Simulation summary

the reaction Al(Cp)* → Al* + (Cp)* on Al/Ru-terminated RuAl(110) was studied in harmonic transition-state theory on RPBE//rev-vdW-DF2 (remark: an adsorbate's ring lies on the surface, and has nearly left its metal), where its log₁₀ of the forward rate constant k_f (s⁻¹) at 200 °C equals 10.8, its log₁₀ of the forward rate constant k_f (s⁻¹) at 300 °C equals 11.4 and its log₁₀ of the forward rate constant k_f (s⁻¹) at 400 °C equals 11.7.

the formation of CH3CH(CH3)O* and an adsorbed silicon atom from SiOCH(CH3)2* on silicon/titanium-terminated Ti5Si3(0001) was studied in optB88-vdW//rev-vdW-DF2 (remark: the same calculation in rev-vdW-DF2 missed its lab check; the program warned about an electronic state), where its activation barrier relative to the adsorbed reactant equals 0.30 eV.

Within LAK ΔSCF on r²SCAN geometries, a Ga atom (neighbours O at 1.82, 1.86, 1.87 and 1.93 Å; nearest metal Ga at 2.88 Å; 2.46 Å from the defect) at interstitial H (charge +1; as a hydroxyl; nearest metals Ga at 2.5 Å, In at 2.6 Å, Ga at 2.6 Å, Ga at 2.7 Å and In at 2.8 Å) in amorphous ternary oxide containing indium and gallium in a mole ratio of 1 to 5 (remark: not checked against measurements; a learned potential made the glass; without the cell's charged background, about 0.2 eV higher per unit of positive charge) is found to have a core-electron binding energy shift ΔCEBE of Ga 2p from the Ga mean in the defect-free film of 0.92 eV.

Within transition-state theory on r²SCAN+rVV10, the etch step (*Ge)SiHF2 + HF(g) + H2O(g) → *GeH + H2O(g) + SiHF3(g) (HF breaking the last Si-Ge back bond, with H2O as the proton's relay) on Ge(111):H (1 H per top Ge) (periodic slab with a lateral area of 1.25 nm²) (remark: this method missed its lab check on barriers; a lower path may exist; other bonds change too) is found to have a log10 of the forward rate constant (s⁻¹) at 25 °C, starting from the adsorbed reactant of -2.9, a log10 of the forward rate constant (s⁻¹) at 250 °C, starting from the adsorbed reactant of 3.1 and a log10 of the forward rate constant (s⁻¹) at 600 °C, starting from the adsorbed reactant of 6.3.

Within r²SCAN on HSE06 geometries, the fluorine–gallium complex (F_{O}–Ga_{Zr}) in monoclinic ZrO2 (charge -1, spin 1/2, on the O site with 3 Zr at a mean 2.09 Å, about C1 symmetry, nucleus: O with 1 Ga at 1.92 Å and 2 Zr at 2.01 to 2.11 Å, 1.92 Å from the atom with the most spin) (remark: this charge is never the stable one; in a test radical the isotropic part was over 25% off the all-electron value) is found to have an isotropic part of the ¹⁷O hyperfine tensor of -59.9 MHz and an electron–nuclear dipolar coupling constant T for ¹⁷O (A∥ = A_iso + 2T) of -6.75 MHz.

the reaction Si(CH3)2(N(C(CH3)(NCH(CH3)2))(CH(CH3)2))* → iPr-amd* + Si(CH3)2* on Co(0001) (iPr-amd: N,N'-diisopropylacetamidinate) was studied in RPBE//rev-vdW-DF2 (remark: not checked against measurements), where its reaction energy with each species adsorbed separately equals -0.54 eV.

An O atom (bonded to 1 In and 2 Zn; to 2 In and 2 Zn without the defect; 3.29 Å from the defect) at interstitial H (charge -1; as a hydroxyl; nearest metals Zn at 2.4 Å, Ga at 2.6 Å, Zn at 2.6 Å, Ga at 2.7 Å and Zn at 2.8 Å) in In-Ga-Zn oxide (amorphous, 1:1:4 metal atomic ratio) was studied in r2SCAN meta-GGA (remark: not checked against measurements; a learned potential made the glass; the structure isn't a minimum in HSE06; it may ionize in a larger cell; metals trap two of the electrons, and in HSE06 such forms are almost never as stable as charge +1; includes a lasting rearrangement of the glass; without the cell's charged background, about 0.2 eV higher per unit of positive charge; with the core hole its sign may differ), where its initial-state O 1s core-level shift (CLS) from the mean O binding energy in the defect-free film equals -0.03 eV and its change in the atom's initial-state O 1s binding energy on introducing the defect equals 0.32 eV.

Within rev-vdW-DF2, (CH3)2NNH2* → CH3N(CH2)NH2* + H* on Ru(0001) precovered with 2.9 CH2CHCH2/nm² (simulation cell of 1.02 nm² in the surface plane) (remark: this method missed its lab check on clean surfaces' barriers; any barrier to entering the layer is left out) is found to have an E_TS relative to the gas-phase reactant of -0.51 eV.

An O atom (bonded to 1 In and 3 Zn; 3.15 Å from the defect) at an O vacancy (charge +2; the missing O was bonded to 4 Zn; nearest metals Zn at 2.0 Å, Zn at 2.1 Å, Zn at 2.3 Å, Zn at 2.5 Å and Zn at 3.3 Å) in amorphous ternary oxide containing indium and zinc in a mole ratio of 1 to 5 was studied in r2SCAN meta-GGA (remark: such values missed their lab check; a learned potential made the glass; includes a lasting rearrangement of the glass), where its C_Q (e²qQ/h) of ¹⁷O equals -1.95 MHz and its EFG tensor asymmetry equals 0.55.

Within r²SCAN on HSE06 geometries, a platinum substitutional on silicon in zinc-blende SiGe (F-43m, #216) (an ordered alloy, charge +1, spin 1/2, about C3v symmetry, nucleus: Si with 4 Ge at 2.39 to 2.41 Å, 4.02 Å from the atom with the most spin, mean of 3 alike) (remark: sensitive to the k-mesh; the isotropic part lacks core polarization) is found to have a ²⁹Si a_iso of -29.9 MHz and an axial spin-dipolar term b of the ²⁹Si A-tensor (A∥ = a_iso + 2b) of -5.07 MHz.

An ordered monolayer of the phosphonic acid C7H9O3P (R-PO(OH)2 → RPO3H* + H*, R = benzyl, H* on a surface anion) on unfunctionalized AlN(10-10) (2-molecule cell, 4.32 molecules/nm²) was studied in rev-vdW-DF2 (remark: this kind of calculation missed its lab check; protons moved, so the layer isn't quite the equation's product; the molecules pull a cation off the surface, and may etch it), where its height of the monolayer's topmost atom above that of the uncoated surface, excluding hydrogen atoms equals 8.1 angstrom.

The scandium–tin complex (Sc_{Hf}–Sn_{Hf}) in monoclinic HfO2 (P21/c, #14) (charge 0, spin 1/2, about C1 symmetry, nucleus: Sn with 7 O at 2.03 to 2.42 Å, part of the defect, 5.83 Å from the atom with the most spin) was studied in HSE06 hybrid DFT, where its spin density integrated over the atom's Voronoi cell equals 0.000 electrons.